CuTi3 in Pm-3n, no. 223, neutral Cu-site vacancy, supercell of 32 atoms, under titanium-rich conditions | HSE06 (remark: doubtful: it includes the strain energy of another functional's geometry) | formation energy: 2.79 eV
CuAuV4C2 in P-6m2, no. 187, neutral vanadium-site vacancy (site 1 of 2), relative to the pure elements, supercell of 32 atoms | r²SCAN | formation energy: 3.45 eV
ZrSc2S3 in P6_3/mmc, no. 194, neutral native Sc interstitial, relative to the pure elements, supercell of 36 atoms | vdW-DF-cx (remark: doubtful: it includes the strain energy of another functional's geometry) | formation energy: 3.40 eV
Al2GaNiRh2Ti3 in Amm2, no. 38, neutral Ti-site vacancy (site 2 of 2), relative to the pure elements, supercell of 27 atoms | HSE06 (remark: doubtful: it includes the strain energy of another functional's geometry) | formation energy: 3.63 eV
Al2Cu2Pt in P3m1, no. 156, neutral Al-site vacancy (8-fold site), relative to the pure elements, supercell of 30 atoms | r²SCAN+SOC (remark: doubtful: it includes the strain energy of another functional's geometry) | formation energy: 2.14 eV
Ca2PdAl3 in R-3m, neutral Al-on-Ca antisite, 24-atom cell, from the pure elements | GGA-PBEsol | formation energy: 1.25 eV
Al3Cu2Ir in P4/mmm, no. 123, neutral Ir-on-Cu antisite, relative to the pure elements, supercell of 24 atoms | r²SCAN-L (remark: doubtful: it includes the strain energy of another functional's geometry) | formation energy: -1.90 eV
BiK3O4 in P-1, no. 2, neutral native O interstitial, relative to the pure elements, supercell of 32 atoms | TM (remark: doubtful: it includes the strain energy of another functional's geometry) | formation energy: 0.27 eV
GaAsS3Se in P1, neutral As vacancy, 36-atom cell, from the pure elements | r²SCAN | formation energy: 2.21 eV
Al4CuAg2Ir in P3m1, no. 156, neutral interstitial O atom, relative to the pure elements, supercell of 32 atoms | vdW-DF-C09 (remark: doubtful: it includes the strain energy of another functional's geometry) | formation energy: -2.38 eV
SnInNi6 in P-6m2, no. 187, neutral interstitial B atom, relative to the pure elements, supercell of 24 atoms | SevenNet-l3i5 (machine-learned potential) | formation energy: -0.85 eV
Zn2Mg2S3Se in Pm, no. 6, neutral S-site vacancy (site 3 of 3), relative to the pure elements, supercell of 32 atoms | r²SCAN+rVV10 (remark: doubtful: it includes the strain energy of another functional's geometry) | formation energy: 4.42 eV
Ga6N5As in Cm, no. 8, neutral Ga-site vacancy (site 2 of 6), relative to the pure elements, supercell of 24 atoms | PET-OMat-S (machine-learned potential) (remark: doubtful: a label or description may not fit the structure that was computed) | formation energy: 1.63 eV
Ni2La2SbP in P-6m2, no. 187, neutral Sb-on-P antisite, relative to the pure elements, supercell of 24 atoms | r²SCAN | formation energy: 0.81 eV
Cd2SSe in I2_12_12_1, no. 24, neutral Se-site vacancy (site 2 of 2), relative to the pure elements, supercell of 32 atoms | r²SCAN+rVV10 (remark: doubtful: it includes the strain energy of another functional's geometry) | formation energy: 3.21 eV
Ni5Ba6O15 in R32, no. 155, neutral Ni-site vacancy (site 1 of 3), relative to the pure elements, supercell of 26 atoms | SOGGA (remark: doubtful: it includes the strain energy of another functional's geometry) | formation energy: 2.96 eV